{"compound": "CuMgO2", "space_group": "I4mm", "method": "DFT (LDA)", "mean density of states in a window of roughly ±0.2 eV centred on E_F [states/eV per atom]": 0.184, "⟨v_F⟩ [10⁵ m/s]": 6.393, "elastic stiffness coefficient c11 [GPa]": 282.3, "elastic stiffness coefficient c12 [GPa]": 88.64, "elastic stiffness coefficient c13 [GPa]": 17.91, "elastic stiffness coefficient c33 [GPa]": 37.51}
{"compound": "In4Se3S", "space_group": "P3m1", "method": "rev-vdW-DF2", "enthalpy of formation [eV per atom]": -0.51}
{"compound": "C5CrHfTi3", "space_group": "R3m", "method": "PET-OMat-S (machine-learned potential)", "minimum optical phonon frequency ω_min at the Γ point (imaginary modes negative) [cm⁻¹]": 88.07}
{"compound": "GeS2 (germanium(IV) sulfide)", "space_group": "P2_1/c", "method": "hybrid DFT (HSE06)", "calculated minimum direct band gap [eV]": 3.542}
{"compound": "TiNi3", "space_group": "Pmmn", "system": "at 10 GPa", "method": "DFT (PBEsol)", "remark": "doubtful: the average over energy may be far from the value at the Fermi level itself, and can even change the other way", "mean density of states in a window of roughly ±0.2 eV centred on E_F [states/eV per atom]": 0.460}
{"compound": "CN2Ti2V", "space_group": "I4mm", "system": "at a pressure of 8 GPa", "method": "DFT (r2SCAN)", "volume per atom [Å³ per atom]": 9.1}
{"compound": "AsSbScY", "space_group": "R3m", "method": "OFR2", "volume per atom [Å³ per atom]": 24.3}
{"compound": "AgAu15Sn4", "space_group": "P4/mmm", "system": "in the Pd15AgSn4 lattice", "method": "DFT (PBEsol)", "⟨d_NN⟩ [angstrom]": 2.788, "average distance from the Au site to its 12 nearest neighbors [angstrom]": 2.803}
{"compound": "O11Sb4Ta2", "space_group": "P-1", "system": "under biaxial strain of +3% in the (001) plane", "method": "AK13", "average electron effective mass [m_e]": 1.48}
{"compound": "full-Heusler Fe2GeTi", "method": "M06-SX", "calculated minimum direct band gap [eV]": 2.444}
{"compound": "AgAuCu2", "space_group": "P4/mmm", "method": "DFT (r2SCAN)", "enthalpy of formation [eV per atom]": 0.00}
{"compound": "Al3BNP3", "space_group": "Cm", "system": "under biaxial strain of -1% in the (010) plane", "method": "mBEEF", "threshold energy for strong absorption (10 per micrometer) [eV]": 3.015, "reflectance at 589 nm [%]": 26.88, "refractive index n (λ = 589 nm)": 3.150, "Im(ñ) at 589 nm": 0.100, "refractive index n (λ = 193 nm)": 2.206, "Im(ñ) at 193 nm": 2.720}
{"compound": "HfP4Zr3", "space_group": "P-6m2", "system": "ordered P-6m2 structure with 15% unlike-atom pairs", "method": "DFT (r2SCAN)", "calculated bandgap [eV]": 0.00}
{"compound": "K2Na2PoTe", "space_group": "P4/nmm", "method": "DFT (LDA)", "enthalpy of formation [eV per atom]": -1.01}
{"compound": "Al5As7PSb3", "space_group": "Pm", "method": "SCAN+rVV10", "remark": "doubtful: it includes the strain energy of another functional's geometry", "enthalpy of formation [eV per atom]": -0.16}
{"compound": "BaCdP2Sr", "space_group": "Cmc2_1", "system": "in the BaSrZnP2 lattice", "method": "DFT (r2SCAN)", "hole conductivity effective mass (directional harmonic mean) [m_e]": 0.376}
{"compound": "CLaRu2Zn2", "space_group": "P4/mmm", "method": "DFT (PBEsol)", "mean density of states in a window of roughly ±0.2 eV centred on E_F [states/eV per atom]": 0.505, "G_VRH [GPa]": 94.09, "E_VRH [GPa]": 236.9, "elastic stiffness coefficient c11 [GPa]": 357.9, "elastic stiffness coefficient c12 [GPa]": 103.5, "elastic stiffness coefficient c13 [GPa]": 85.47}
{"compound": "CsIn3", "space_group": "I-4m2", "method": "DFT (LDA)", "mean density of states in a window of roughly ±0.4 eV centred on E_F [states/eV per atom]": 0.186}
{"compound": "Fe5MnPt4", "space_group": "P4/mmm", "method": "DFT (LDA)", "remark": "doubtful: it includes the strain energy of another functional's geometry", "enthalpy of formation [eV per atom]": 0.05}
{"compound": "LaP4ScY2", "space_group": "Imma", "method": "DFT (r2SCAN)", "cell parameter a [angstrom]": 8.079, "b-axis length [angstrom]": 11.41, "lattice constant c [angstrom]": 8.083, "ρ [g/cm^3]": 4.327, "⟨d_NN⟩ [angstrom]": 2.828, "minimum first-shell distance around Sc [angstrom]": 2.854}
{"compound": "PdSn", "space_group": "P6/mmm", "system": "in the AgSn lattice", "method": "DFT (LDA)", "remark": "doubtful", "mean density of states in a window of roughly ±0.2 eV centred on E_F [states/eV per atom]": 0.669}
{"compound": "CoFe4Si2", "space_group": "R-3m", "system": "in the Fe4CoGe2 lattice", "method": "DFT (PBEsol)", "⟨d_NN⟩ [angstrom]": 2.418, "average distance from the Si site to its 14 nearest neighbors [angstrom]": 2.625}
{"compound": "CsHgRbTe", "space_group": "P4_222", "method": "PET-OMAD-S (machine-learned potential)", "enthalpy of formation [eV per atom]": -0.73}
{"compound": "Mg5PbSSe5", "space_group": "R3", "method": "DFT (PBEsol)", "hole conductivity effective mass (directional harmonic mean) [m_e]": 1.224, "G_VRH [GPa]": 11.17, "E_VRH [GPa]": 30.81, "elastic stiffness coefficient c11 [GPa]": 61.75, "elastic stiffness coefficient c12 [GPa]": 42.17}